Calculated properties

## ScNi4Cu (P-6m2)
r²SCAN results
E_form: -0.23 eV per atom

## LiTa2S4 (P-3m1)
r2SCAN+rVV10 results
E_form: -1.37 eV per atom